First-principles data

With HSE06 hybrid DFT, we obtain for the aluminum interstitial in c-BAs (net charge +1 e) (remark: rough, as its electronic state depends on the k-points) a nearest-neighbor Al–B distance (4 B atoms) of 2.11 Å and a nearest-neighbor Al–As distance (6 As atoms) of 2.52 Å.